DFT results

HSE06 predicts that V$_{2}$Pd in Fmmm, No. 69 has a volume of 13.6 Å³/atom.
HSE06 gives calcium peroxide (CaO$_{2}$) in Cmcm, No. 63 a computed band gap of 4.51 eV.
r2SCAN predicts that GaAl$_{3}$Sb$_{3}$As in Pm, No. 6 has a longitudinal speed of sound in a polycrystal of 4.882 km/s, a transverse speed of sound in a polycrystal of 2.814 km/s and an elastic Debye temperature of 307.5 K.
vdW-DF3-opt1 gives Mg$_{2}$Cd$_{3}$SeTe$_{4}$ in R3m, No. 160 (+2.4% (10$\bar{1}$0) biaxial strain) a computed band gap of 0.32 eV.
optB86b-vdW+U gives Zn$_{2}$GaPN$_{4}$ in I$\bar{4}$, No. 82 a computed smallest direct gap of 3.227 eV.
HISS+SOC predicts that 1T-silicon ditelluride (+2% strain applied along the [11$\bar{2}$0] axis) has a density of states within about 0.2 eV of the Fermi level of 0.274 states/eV per atom and a mean Fermi velocity of 4.630 10⁵ m/s.
HSE06 predicts that CaCd$_{2}$Zn$_{2}$Te$_{5}$ in R3m, No. 160 (-0.75% strain applied along the [0001] axis) has a lowest optical phonon at the zone centre (negative if imaginary) of 13.22 cm⁻¹.
r²SCAN+D3(BJ) predicts that HgTlF$_{6}$ in P$\bar{1}$, No. 2 has a lowest optical phonon at the zone centre (negative if imaginary) of 66.05 cm⁻¹.
GW (G0W0 from HSE06) predicts that Sc$_{3}$In$_{2}$GaN$_{6}$ in P3m1, No. 156 (sheared by +3.38% between the [1$\bar{1}$00] and [0001] axes) has a computed smallest direct gap of 2.478 eV.
GW (G0W0 from r²SCAN) gives InAl$_{2}$P$_{2}$As in I$\bar{4}$m2, No. 119 (-4.5% (110) biaxial strain) a computed band gap of 1.78 eV.
PBEsol predicts that RuGa$_{2}$ in Fddd, No. 70 (+1% (100) biaxial strain) has an energy relative to the unstrained cell of 3.159 meV/atom and a mean in-plane stress, positive in tension of 3.582 GPa.
LDA gives In$_{3}$Al$_{2}$Ga$_{2}$SbAs$_{6}$ in Cm, No. 8 (remark: doubtful: it includes the strain energy of another functional's geometry) an energy of mixing from In3Ga4SbAs6 and In3Al4SbAs6 in the Cm structure of -1.433 meV/atom.